Simulation summary

compound  symmetry  system  theory  RPBE-calculated adsorption energy E_ads for CO [eV]
trigonal zirconium nitride Zr₅N₄(0001) slab  P3̄m1  slab: large  RPBE  -2.815